First-principles data

DFT-HSE06 predicts that Nb on Mo's site beside F on S's site in free-standing monolayer 2H-MoS2 (remark: such sites, shapes and spins missed their lab check) has a distance from the Nb atom to its nearest neighbour, F (charge 0) of 2.20 Å, a Bader charge of the Nb atom (charge 0) of 1.76 e, a distance from the F atom to its nearest neighbour, Mo (charge 0) of 2.19 Å, a Bader charge of the F atom (charge 0) of -0.74 e, a net spin moment (charge -1) of 1 μB and a distance from the Nb atom to its nearest neighbour, F (charge -1) of 2.14 Å.

DFT-r2SCAN gives Nb on Ca's site in CaF2 in Fm-3m a distance from the Nb atom to its nearest neighbour, F (charge +3) of 1.97 Å, a displacement of the Nb atom from the lattice site (charge +3) of 0.01 Å, a distance from the Nb atom to its nearest neighbour, F (charge +2) of 2.07 Å, a displacement of the Nb atom from the lattice site (charge +2) of 0.02 Å, a distance from the Nb atom to its nearest neighbour, F (charge +1) of 2.22 Å and a displacement of the Nb atom from the lattice site (charge +1) of 0.00 Å.